Calculated properties

crystal	symmetry	functional	result
FrGdZnTe$_3$	Cmcm	r2SCAN+rVV10	mean Bader charge (Fr) 0.79 e; mean Bader charge (Gd) 1.76 e; mean Bader charge (Zn) 0.53 e; mean Bader charge (Te) -1.03 e
V$_4$WFe	P4/mmm	DFT (r2SCAN)	mean Bader charge (V) 0.45 e; mean Bader charge (W) -0.90 e; mean Bader charge (Fe) -0.90 e
Eu$_3$Ga$_2$	C2/c	DFT (r2SCAN)	mean Bader charge (Eu) 1.01 e; mean Bader charge (Ga) -1.51 e
SrLa$_2$Rh$_9$	R$\bar{3}$m	DFT (r2SCAN)	mean Bader charge (Sr) 1.36 e; mean Bader charge (La) 1.43 e; mean Bader charge (Rh) -0.47 e
CrSnF$_4$	I4$_1$md	r2SCAN+U	mean Bader charge (Cr) 1.63 e; mean Bader charge (Sn) 1.66 e; mean Bader charge (F) -0.82 e
Mg$_2$MnO$_2$(BO$_3$)	Pbam	r2SCAN+U	mean Bader charge (Mg) 1.76 e; mean Bader charge (Mn) 1.82 e; mean Bader charge (B) 2.41 e; mean Bader charge (O) -1.55 e
RbAuI$_2$Br$_6$	P$\bar{1}$	r2SCAN+rVV10	mean Bader charge (Rb) 0.86 e; mean Bader charge (Au) 0.54 e; mean Bader charge (I) 0.19 e; mean Bader charge (Br) -0.30 e
C14H10N2OS	Pc	r2SCAN+rVV10	mean Bader charge (C) 0.17 e; mean Bader charge (H) 0.13 e; mean Bader charge (O) -1.22 e; mean Bader charge (N) -1.31 e; mean Bader charge (S) 0.23 e